DFT results

FeCo2Ga (space group Fm-3m), substitutional Cr on the Fe site, 1 in 8 | PET-OMat-S (machine-learned potential) | substitution energy 0.6 eV
Cu2HgIn2S5 (space group Cm), (010) surface, 5.9 Å film | r²SCAN+rVV10 | γ_surf 0.7 J/m^2
LiHAlPO5 (space group P-1), Pb substituting for Al (site 1 of 2), 1 in 4 | HSE | length of lattice vector a 5.225 Å | unit-cell parameter b 5.287 Å | c-axis length 7.254 Å | avg. dopant–NN distance (6 neighbors) 2.278 Å | volumetric strain based on volume per atom 9.777 %
CrMn2Co (space group P4/mmm) | GGA-PBEsol (remark: doubtful) | atomic volume 11 A^3/atom
Bi3SbTe6 (space group P2_1/m) | r²SCAN | reciprocal of the direction-averaged inverse hole effective mass 0.600 m₀ | Hill shear modulus 7.33 GPa | Young's modulus E in the Hill approximation 19.54 GPa | polycrystalline Poisson's ratio ν (Hill average) 0.334 | v_L (polycrystal) 2.081 km s⁻¹
InGa2BNP3 (space group P1) | r²SCAN | D_calc 4.663 g/cm³ | nearest-neighbor distance averaged over all atoms 1.949 Å | length of lattice vector a 5.114 Å | unit-cell parameter b 5.130 Å | c-axis length 6.136 Å | average distance from Ga to the nearest atom 2.052 Å
ZrSb (space group Cmcm), neutral interstitial H atom, 36-atom cell | DFT-LDA | average DOS within approximately ±0.4 eV of the Fermi level 0.589 states/eV per atom
DyIr2Si2 (space group I4/mmm), (100) surface, 8.1 Å film | GGA-PBEsol | nearest-neighbor distance averaged over all atoms 2.493 Å | geometric slab thickness excluding atomic radii 6.366 Å | closest atom–atom distance 2.336 Å
YTaN2 (space group Pnma), (010) surface, 8.0 Å film | r²SCAN | work function 3.5 eV
HfZrTiN3 (space group P-6m2), C substituting for N (next to 3 Hf, 2 N and 3 Ti), 1 in 24 | r²SCAN | average DOS within approximately ±0.4 eV of the Fermi level 0.272 states/eV per atom
Co7Ni2 (space group P-31m), neutral missing Co atom (next to 6 Co and 6 Ni), 27-atom cell, Ni-rich | r²SCAN | defect formation energy 1.9 eV
digallium triselenide (Ga2Se3) (space group C2/m) | HSE06+D3(BJ) | calculated largest energy gap near the Fermi level 1.982 eV | calculated energy of the lowest unoccupied state relative to the highest occupied state 1.982 eV [experiment: Ga2Se3 (phase not stated): band gap 1.98 eV]
Y3CuAl3Si2 (space group P-62m), (10-10) surface, 5.9 Å film | r²SCAN+SOC | work function 3.1 eV
NaC (space group Immm), Ba substituting for Na, 1 in 16 | AM05 (remark: doubtful: it includes the strain energy of another functional's geometry) | substitution energy 0.7 eV
La2Cu2P3 (space group P-1), substitutional Sb on the P site (8-fold site), 1 in 12 | r²SCAN+SOC (remark: doubtful: it includes the strain energy of another functional's geometry) | substitution energy 1.0 eV
Ag3SbSe3 (space group R-3), substitutional As on the Sb site, 1 in 4 | GGA-PBEsol | substitution energy 0.6 eV
Sc3SiSe2 (space group Immm) | r²SCAN+D3(BJ)-ATM+SOC | average DOS within approximately ±0.2 eV of the Fermi level 0.322 states/eV per atom
Y3Zn2Ga (space group P4/mmm) | WC | average DOS within approximately ±0.2 eV of the Fermi level 0.889 states/eV per atom
CaGe3, thin film exposing the (101) face, about 13 Å thick, with Si for the outermost Ge | r²SCAN | work function 4.3 eV
AgSnBi (space group I4mm) | HSE | calculated bandgap 0.0 eV
PtNi2Cu3 (space group P3m1) | r²SCAN (remark: doubtful) | second-order elastic constant C44 64.28 GPa | polycrystalline Poisson's ratio ν (Hill average) 0.313 | v_L (polycrystal) 5.047 km s⁻¹ | transverse acoustic velocity v_T in polycrystalline form 2.632 km s⁻¹ | elastic-constant Debye temperature T_D 382.4 K
HfSeH2 (space group R-3m), 2D sheet, 3 layers | rev-vdW-DF2 | calculated bandgap 0.8 eV
CuV2F12, sheet | HSE | ionization potential 10.6 eV
HfZr2PdNiCuAl3 (space group Pm) | PET-OMat-S (machine-learned potential) | transverse acoustic velocity v_T in polycrystalline form 2.683 km s⁻¹ | elastic-constant Debye temperature T_D 349.1 K
HfTi4NbN6 (space group Pm), neutral missing N atom (next to 1 Hf and 5 Ti), 24-atom cell | TASK | average DOS within approximately ±0.4 eV of the Fermi level 0.370 states/eV per atom
AgCu2PS4 (space group Pmn21), Co substituting for Ag, 1 in 4 | HSE (remark: doubtful: it includes the strain energy of another functional's geometry) | substitution energy -0.3 eV
Ca3Zn8In3 (space group C2/m), neutral In vacancy (8-fold site), 28-atom cell, from the pure elements | r²SCAN+SOC (remark: doubtful: it includes the strain energy of another functional's geometry) | defect formation energy 1.4 eV
Ag3SiTe4 (space group I-42m), (100) surface, 15.4 Å film | GGA-PBEsol | work function 4.5 eV
Ti2Ta2Co (space group I4/mmm), neutral Ta-on-Co antisite defect, 25-atom cell | GGA-PBEsol | average outward breathing displacement of the defect's nearest neighbours 0.097 Å | max. displacement of host atoms 0.130 Å
AgIBr2 (space group C2/m), (100) surface, 14.7 Å film | r²SCAN+D4 | ionization potential 5.9 eV
Ba3HfTiMnO9 (space group P3m1) | r²SCAN | net magnetic moment μ 0.2 μ_B/atom
IrPt8 (space group I4/mmm), (110) surface, 11.7 Å film | HISS (remark: doubtful: it includes the strain energy of another functional's geometry) | γ_surf 2.0 J/m^2